First-principles data

At the ωB97M-V//ωB97X-D3(BJ) level, the protolytic cleavage of a ligand from ZrCl4 by HN(CH3)2 yielding Zr(N(CH3)2)Cl3 and HCl in the gas phase (remark: this method missed its lab check on activation energies; the saddle lies below the separated products) shows a Δ‡H at 298 K (singlet PES, referenced to separated reactants) of 53.6 kJ mol⁻¹. At the r2SCAN-D4//ωB97X-D3(BJ) (ωB97X-V for some structures) level, the gas-phase oxidative addition Ru(cymene) + HF → RuH(cymene)F (cymene: p-cymene) (remark: the same calculation in ωB97M-V missed its lab check on activation energies) shows a 298 K activation enthalpy for the triplet channel measured from the separated-reactant asymptote of -13.6 kJ mol⁻¹. At the PBE0-D3(BJ)//ωB97X-D3(BJ) level, the gas-phase ligand exchange Ni(acac)2 + SiH(CH3)3 → NiH(acac) + Si(CH3)3(OC(CH3)(CHC(CH3)(O))) (acac: acetylacetonate) (remark: not checked against measurements; the saddle lies below the separated products; a ground state's spin is unsure) shows a 298 K activation enthalpy for the triplet channel measured from the separated-reactant asymptote of 74.5 kJ mol⁻¹. According to ωB97M-V//ωB97X-D3(BJ), the gas-phase reaction Hf(MeCp)2(CH3)2 + cyclo[CH2SiH2CH2SiH2] → Hf(CH2SiH2CH2SiH2(cyclo[CHCHCHCHC(CH3)]))(MeCp)(CH3)2 (second reactant: a molecular model of a carbosilane ring of two Si; surface modeled: a low-k organosilicate) (remark: not checked against measurements; another of the model's groups binds in the highest saddle, which may lie too low; part of the path wasn't followed, so the barrier may be higher) has a Δ‡H at 298 K (singlet PES, referenced to separated reactants) of 211.9 kJ mol⁻¹. According to PW6B95-D3(BJ)//ωB97X-D3(BJ), the gas-phase abstraction Cu(P(CH3)3)(acac) + O → Cu(P(CH2)(CH3)2)(acac) + OH (acac: acetylacetonate) (remark: the same calculation in ωB97M-V missed its lab check on activation energies; the saddle lies below the separated products) has a 298 K activation enthalpy for the triplet channel measured from the separated-reactant asymptote of -122.5 kJ mol⁻¹. At the PW6B95-D3(BJ)//ωB97X-D3(BJ) level, the gas-phase ligand exchange AlH(CH3)Cl + SiH4 → AlH2Cl + SiH3CH3 (remark: not checked against measurements) shows a Δ‡H at 298 K (singlet PES, referenced to separated reactants) of 90.4 kJ mol⁻¹. According to CCSD(T)//ωB97X-D3(BJ), the gas-phase reaction SiCl3OH + H2O → SiCl2(OH)2 + HCl (remark: the same calculation in ωB97M-V missed its lab check on activation energies; part of the path wasn't followed, so the barrier may be higher) has a Δ‡H at 298 K (singlet PES, referenced to separated reactants) of 72.2 kJ mol⁻¹. According to PW6B95-D3(BJ)//ωB97X-D3(BJ), the protolytic cleavage of a ligand from RhF6 by (CH3)3CNH2 yielding Rh((CH3)3CNH)F5 and HF in the gas phase (remark: the same calculation in ωB97M-V missed its lab check on activation energies) has an activation enthalpy ΔH‡ at 298 K (quartet pathway, relative to isolated reactants) of -87.0 kJ mol⁻¹. At the PW6B95-D3(BJ)//ωB97X-D3(BJ) level, the gas-phase formation of SiF2(CH2CH3)2 and Zn(C2H5)F from SiF3CH2CH3 and Zn(C2H5)2 via ligand exchange (remark: not checked against measurements) shows a Δ‡H at 298 K (singlet PES, referenced to separated reactants) of 93.9 kJ mol⁻¹. At the PW6B95-D3(BJ)//ωB97X-D3(BJ) level, the gas-phase formation of Al(C2H5)2Cl and Zn(C2H5)(CH3) from Al(C2H5)(CH3)Cl and Zn(C2H5)2 via ligand exchange (remark: not checked against measurements; the saddle lies below the separated products) shows a Δ‡H at 298 K (singlet PES, referenced to separated reactants) of -63.2 kJ mol⁻¹. According to r2SCAN-D4//ωB97X-D3(BJ), the gas-phase exchange SiH(N(CH3)2)3 + SiH2Cl2 = SiHCl(N(CH3)2)2 + SiH2ClN(CH3)2 (remark: not checked against measurements; part of the path wasn't followed, so the barrier may be higher) has a Δ‡H at 298 K (singlet PES, referenced to separated reactants) of 40.8 kJ mol⁻¹. According to PBE0-D3(BJ)//ωB97X-D3(BJ), the gas-phase ligand exchange WH2Cp2 + AlI3 → WHCp2I + AlHI2 (remark: not checked against measurements; the saddle lies below the separated products) has a Δ‡H at 298 K (singlet PES, referenced to separated reactants) of 22.2 kJ mol⁻¹.